At the r2SCAN level, monoclinic CaGe2S3SrTe (Pm) (remark: doubtful) shows a mean electronic relative permittivity of 7.525 and a long-wavelength refractive index (mean over directions) of 2.743.
According to LDA, tetragonal BiInO2S (P4mm) (in the unit cell of BiGaO2S) has a mean electronic relative permittivity of 7.189, a long-wavelength refractive index (mean over directions) of 2.681 and a birefringence (extraordinary less ordinary index) of -0.348.
At the PBEsol level, CsLaHgBr6 (P312) (at 1 GPa) shows a mean electronic relative permittivity of 3.642, a long-wavelength refractive index (mean over directions) of 1.908 and a birefringence (extraordinary less ordinary index) of -0.116.
According to PBEsol, orthorhombic CsF5RbSb (Amm2) has a mean electronic relative permittivity of 2.465 and a long-wavelength refractive index (mean over directions) of 1.570.
According to PBEsol, monoclinic BeCdSeTe3Zn2 (Pm) (under an applied pressure of 2 GPa) (remark: doubtful) has a mean electronic relative permittivity of 8.337 and a long-wavelength refractive index (mean over directions) of 2.887.
According to r2SCAN+D3(BJ), Mg3V2O8 (Cmce) has a mean electronic relative permittivity of 3.559 and a long-wavelength refractive index (mean over directions) of 1.887.
According to PBEsol, NaGaBr3 (C2/m) has a mean electronic relative permittivity of 3.040 and a long-wavelength refractive index (mean over directions) of 1.744.
According to PBEsol+D3(BJ)-ATM, monoclinic K2ScTe4Y (P2/m) (remark: doubtful) has a mean electronic relative permittivity of 8.002 and a long-wavelength refractive index (mean over directions) of 2.829.
At the PBEsol level, orthorhombic GaKS3 (Cmc21) (remark: doubtful) shows a mean electronic relative permittivity of 8.368 and a long-wavelength refractive index (mean over directions) of 2.893.
At the r2SCAN level, monoclinic AsAuKRb (P21/m) (-2.25% biaxial strain in (010), no Poisson relaxation) (remark: doubtful) shows a mean electronic relative permittivity of 6.260 and a long-wavelength refractive index (mean over directions) of 2.502.
According to PBEsol, rhombohedral AlNaO6PbSn (R3) (remark: doubtful) has a mean electronic relative permittivity of 5.381 and a long-wavelength refractive index (mean over directions) of 2.320.
At the PBEsol level, KInCl2 (R-3m) (remark: doubtful) shows a mean electronic relative permittivity of 3.605 and a long-wavelength refractive index (mean over directions) of 1.899.
According to PBEsol, triclinic HgNa2S3SeSn (P1) has a mean electronic relative permittivity of 5.372 and a long-wavelength refractive index (mean over directions) of 2.318.
According to PBEsol, cubic AlIrLiTa (F-43m) (ε_biax = +1.5% in the (001) plane) (remark: doubtful) has a mean electronic relative permittivity of 21.05 and a long-wavelength refractive index (mean over directions) of 4.588.
At the PBEsol level, tetragonal Fr2H2Pt (I4/mmm) shows a mean electronic relative permittivity of 5.809 and a long-wavelength refractive index (mean over directions) of 2.410.
According to r2SCAN, Ba2Cu2O3 (C2/m) has a mean electronic relative permittivity of 4.208 and a long-wavelength refractive index (mean over directions) of 2.051.
At the PBEsol level, Na2Bi2O2SSe (P4mm) (-1.5% uniaxial strain along [001]) (remark: doubtful) shows a mean electronic relative permittivity of 8.417 and a long-wavelength refractive index (mean over directions) of 2.901.
At the r2SCAN level, hexagonal ordered Si0.5Sn0.5 (P63mc) (remark: doubtful) shows a mean electronic relative permittivity of 14.30 and a long-wavelength refractive index (mean over directions) of 3.782.
At the PBEsol level, orthorhombic Al3AsPSb (C2221) (remark: doubtful) shows a mean electronic relative permittivity of 10.22, a mean lattice thermal conductivity at 300 K of 24.95 W/(m K), a mean lattice thermal conductivity at 300 K with a single isotope of each element of 25.24 W/(m K) and a long-wavelength refractive index (mean over directions) of 3.198.
At the PBEsol level, KAuCl2 (P63/mmc) shows a mean electronic relative permittivity of 2.435, a long-wavelength refractive index (mean over directions) of 1.560 and a birefringence (extraordinary less ordinary index) of 0.248.
According to r2SCAN+D3(BJ)-ATM, rhombohedral F3MoNa3O3 (R3) (-4.5% biaxial strain in (0001), no Poisson relaxation) has a mean electronic relative permittivity of 2.546, a long-wavelength refractive index (mean over directions) of 1.596 and a birefringence (extraordinary less ordinary index) of -0.097.
At the r2SCAN level, CaZnBr2 (R-3m) (on the lattice of CaHgBr2) shows a mean electronic relative permittivity of 3.078, a long-wavelength refractive index (mean over directions) of 1.754 and a birefringence (extraordinary less ordinary index) of -0.158.
According to PBEsol, Cs2K2OAt2 (I4/mmm) (on the lattice of Cs2Rb2OAt2) (remark: doubtful) has a mean electronic relative permittivity of 3.304 and a long-wavelength refractive index (mean over directions) of 1.818.
At the GAM level, orthorhombic C4CuGaN2P2 (Cmm2) shows a mean electronic relative permittivity of 3.072 and a long-wavelength refractive index (mean over directions) of 1.753.